Calculated properties

When the (010) face of NiPtTi2Si2 in #11 (7.4 Å thick layer) is calculated with WC (remark: doubtful: it includes the strain energy of another functional's geometry), the surface energy γ is 2.6 J/m2.
We ran WC on the (010) face of Nb2AsP in #44 (3.4 Å thick layer) and found that its electron affinity χ is 4.8 eV.
We ran SevenNet-l3i5 (machine-learned potential) on the (110) face of CuNiTi in #107 (10.8 Å thick layer) and found that its surface energy γ is 1.4 J/m2.
We ran HSE on a nanosheet of GeSb2Se4 in #160 (layer count 1) (remark: doubtful) and found that its ionization potential is 5.9 eV.
We ran GGA-PBEsol on the (110) surface of HfZrO4 in I41/a (7.1 Å film) and found that its mean distance to the closest neighbouring atom is 2.008 Å, its vertical distance between the film's topmost and bottommost nuclei is 5.662 Å and its shortest interatomic distance is 1.990 Å.
When LaBC in #107 is calculated with GGA-PBEsol, the DOS within ~0.4 eV of EF is 0.477 states/eV per atom and the enthalpy of mixing ΔH_mix from the I4/mmm end members LaC2 and LaB2 is 14.86 meV/atom.
When TaPO5 in P4/nmm is calculated with PW91 (remark: doubtful), the mh* (harmonic average over directions) is 1.911 m0.
We ran GGA-PBEsol on a neutral missing sulfur atom (v(S)) in ZnHgSSe in #160 (periodic cell with 28 atoms) and found that its average outward displacement of the defect's nearest neighbors is -0.037 Å and its max. displacement of host atoms is 1.821 Å.
We ran LAK on the (010) face of SnSi2Ge3 in #44 (H-terminated 6.1 Å slab) and found that its electron affinity χ is 3.0 eV.
We ran GGA-PBE on the (100) face of Ni2SrAs2 in #139 (4.2 Å thick layer) and found that its mean distance to the closest neighbouring atom is 2.433 Å, its vertical distance between the film's topmost and bottommost nuclei is 3.166 Å and its shortest interatomic distance is 2.301 Å.
When the (110) surface of B33 ZrNi in Cmcm (12.5 Å film) is calculated with EAM (force field), the surface energy γ is 2.4 J/m2.
When InSc4N5 in #12 is calculated with PET-MAD-S 1.6 (machine-learned potential), the G_VRH is 140.0 GPa and the VRH Young's modulus is 336.9 GPa.
When In3GaN4 in Pm is calculated with HSE06@PBE, the theoretical largest energy gap near the Fermi level is 1.075 eV and the theoretical energy of the lowest unoccupied state relative to the highest occupied state is 1.075 eV.
We ran EAM (force field) on Fe3PtNi2 in Cmmm and found that its incompressibility is 160 GPa.
When Al2PAs in #160 is calculated with LDA, the mh* (harmonic average over directions) is 0.265 m0.
When HfRb2I2Cl4 in #139 is calculated with r²SCAN+D3(BJ)-ATM (remark: doubtful: it includes the strain energy of another functional's geometry), the formation energy from the elements is -2.1 eV/atom.